Calculated properties

formula  system  method  remark  result
non-crystalline In-Ga oxide of metal composition In:Ga = 1:1  Ga atom (bonded to 5 O; 3.83 Å from the defect) at an O vacancy holding two H (charge +2; as one H on metal and a hydroxyl; the missing O was bonded to 1 In and 2 Ga; nearest metals Ga at 1.6 Å, In at 2.1 Å, Ga at 2.7 Å, Ga at 3.0 Å and In at 3.2 Å)  HSE06 on r2SCAN geometries  such values missed their lab check; a learned potential made the glass  quadrupole coupling C_Q of ⁷¹Ga -16.7 MHz
amorphous-phase InGaZnO₄  Ga atom (bonded to 4 O; 2.59 Å from the defect) at interstitial H (charge +1; as a hydroxyl; nearest metals Ga at 2.3 Å, In at 2.6 Å, Ga at 2.6 Å, Zn at 2.7 Å and Ga at 2.9 Å)  r2SCAN  such values missed their lab check; a learned potential made the glass  quadrupole coupling C_Q of ⁷¹Ga 20.2 MHz; field-gradient asymmetry η 0.84
non-crystalline Ga-Zn oxide of metal composition Ga:Zn = 2:1  Ga atom (bonded to 5 O; to 4 O without the defect; 3.88 Å from the defect) at an O vacancy holding two H (charge 0; as two H on metals; the missing O was bonded to 3 Ga; nearest metals Ga at 1.6 Å, Ga at 2.2 Å, Ga at 3.1 Å, Zn at 3.2 Å and Ga at 3.3 Å)  LAK on r2SCAN geometries  such values missed their lab check; a learned potential made the glass  quadrupole coupling C_Q of ⁷¹Ga -10.6 MHz
amorphous Ga2O3  Ga atom (bonded to 4 O; 3.73 Å from the defect) at an O vacancy (charge 0; the missing O was bonded to 3 Ga; nearest metals Ga at 1.3 Å, Ga at 1.7 Å, Ga at 3.0 Å, Ga at 3.2 Å and Ga at 3.3 Å)  r2SCAN  such values missed their lab check; a learned potential made the glass; includes a lasting rearrangement of the glass  quadrupole coupling C_Q of ⁷¹Ga -13.2 MHz; field-gradient asymmetry η 0.88
a-In–Ga–Zn–O with cation ratio In:Ga:Zn = 1:4:1  Ga atom (bonded to 4 O at 1.83 to 1.89 Å) (the 2nd highest in coupling of 3 such), sample 2, generated by quenching, no defect introduced  r2SCAN  such values missed their lab check; a learned potential made the glass  quadrupole coupling C_Q of ⁷¹Ga 13.3 MHz; field-gradient asymmetry η 0.35
a-In–Ga–Zn–O with cation ratio In:Ga:Zn = 2:1:1  Ga atom (bonded to 4 O; 2.83 Å from the defect) at interstitial H (charge -1; as H on metal; nearest metals Ga at 1.7 Å, Ga at 1.7 Å, Ga at 2.8 Å, Ga at 3.1 Å and Zn at 3.3 Å)  LAK on r2SCAN geometries  such values missed their lab check; a learned potential made the glass; usually not the lowest form at this charge  quadrupole coupling C_Q of ⁷¹Ga 17.0 MHz
non-crystalline In-Ga oxide of metal composition In:Ga = 1:5  Ga atom (bonded to 4 O; 3.69 Å from the defect) at an O vacancy (charge +2; the missing O was bonded to 1 In and 2 Ga; nearest metals Ga at 2.0 Å, In at 2.4 Å, Ga at 2.5 Å, Ga at 3.4 Å and Ga at 3.7 Å)  r2SCAN  such values missed their lab check; a learned potential made the glass; the structure isn't a minimum in HSE06; includes a lasting rearrangement of the glass  quadrupole coupling C_Q of ⁷¹Ga 23.5 MHz; field-gradient asymmetry η 0.69
a-In–Ga–Zn–O with cation ratio In:Ga:Zn = 1:2:1  Ga atom (bonded to 4 O; 3.96 Å from the defect) at an O vacancy (charge 0; the missing O was bonded to 1 In, 1 Ga and 1 Zn; nearest metals Ga at 1.6 Å, Zn at 1.8 Å, In at 2.0 Å, Zn at 3.4 Å and Ga at 3.5 Å)  r2SCAN  such values missed their lab check; a learned potential made the glass  quadrupole coupling C_Q of ⁷¹Ga -11.1 MHz; field-gradient asymmetry η 0.16
amorphous In-Ga-Zn oxide (In:Ga:Zn = 1:3:2)  Ga atom (bonded to 4 O; 3.82 Å from the defect) at an O vacancy (charge +2; the missing O was bonded to 1 In, 1 Ga and 1 Zn; nearest metals In at 2.2 Å, Ga at 2.5 Å, Zn at 2.7 Å, Zn at 3.0 Å and Ga at 3.8 Å)  HSE06 on r2SCAN geometries  such values missed their lab check; a learned potential made the glass; includes a lasting rearrangement of the glass  quadrupole coupling C_Q of ⁷¹Ga 23.4 MHz
amorphous In-Ga-Zn oxide (In:Ga:Zn = 1:1:4)  Ga atom (bonded to 4 O; 3.79 Å from the defect) at an O vacancy (charge +2; the missing O was bonded to 1 In, 1 Ga and 2 Zn; nearest metals Ga at 2.0 Å, Zn at 2.1 Å, Zn at 2.6 Å, In at 2.7 Å and Zn at 3.2 Å)  r2SCAN  such values missed their lab check; a learned potential made the glass; includes a lasting rearrangement of the glass  quadrupole coupling C_Q of ⁷¹Ga 21.3 MHz; field-gradient asymmetry η 0.58
a-In–Ga–Zn–O with cation ratio In:Ga:Zn = 3:2:1  Ga atom (bonded to 6 O; 2.38 Å from the defect) at interstitial H (charge -1; as a hydroxyl; nearest metals Ga at 2.4 Å, Zn at 2.6 Å, In at 2.7 Å, Ga at 2.8 Å and In at 2.9 Å)  r2SCAN  such values missed their lab check; a learned potential made the glass; it may ionize in a larger cell; metals trap two of the electrons, and in HSE06 such forms are almost never as stable as charge +1  quadrupole coupling C_Q of ⁷¹Ga 11.6 MHz; field-gradient asymmetry η 0.40
a-In–Ga–Zn–O with cation ratio In:Ga:Zn = 4:2:3  Ga atom (with a share of the trapped electrons; neighbours O at 1.89, 1.91 and 1.91 Å; nearest metal Zn at 2.71 Å; 1.69 Å from the defect) at an O vacancy (charge 0; the missing O was bonded to 1 In, 1 Ga and 2 Zn; nearest metals Ga at 1.7 Å, Zn at 1.9 Å, Zn at 2.0 Å, In at 2.9 Å and Ga at 3.2 Å)  r2SCAN  such values missed their lab check; a learned potential made the glass  quadrupole coupling C_Q of ⁷¹Ga -12.0 MHz; field-gradient asymmetry η 0.82
a-In–Ga–Zn–O with cation ratio In:Ga:Zn = 2:1:2  Ga atom (with a share of the trapped electrons; neighbours O at 1.91, 1.96 and 1.99 Å; nearest metal Ga at 2.54 Å; 1.62 Å from the defect) at an O vacancy (charge 0; the missing O was bonded to 1 In and 2 Ga; nearest metals Ga at 1.6 Å, Ga at 1.6 Å, In at 2.7 Å, Ga at 3.2 Å and Zn at 3.3 Å)  r2SCAN  such values missed their lab check; a learned potential made the glass  quadrupole coupling C_Q of ⁷¹Ga 21.0 MHz; field-gradient asymmetry η 0.72
non-crystalline Ga-Zn oxide of metal composition Ga:Zn = 1:5  Ga atom (bonded to 4 O at 1.80 to 1.87 Å) (the lower in coupling of 2 such), sample 1, generated by quenching, no defect introduced  r2SCAN with semicore states  such values missed their lab check; a learned potential made the glass  quadrupole coupling C_Q of ⁷¹Ga 12.3 MHz
a-In–Ga–Zn–O with cation ratio In:Ga:Zn = 4:1:1  Ga atom (bonded to 5 O at 1.83 to 2.08 Å), sample 3, generated by quenching, no defect introduced  r2SCAN  such values missed their lab check; a learned potential made the glass  quadrupole coupling C_Q of ⁷¹Ga 13.0 MHz; field-gradient asymmetry η 0.48
a-In–Ga–Zn–O with cation ratio In:Ga:Zn = 2:2:1  Ga atom (bonded to 5 O at 1.90 to 1.97 Å), sample 3, generated by quenching, no defect introduced  HSE06 on r2SCAN geometries  such values missed their lab check; a learned potential made the glass  quadrupole coupling C_Q of ⁷¹Ga 14.1 MHz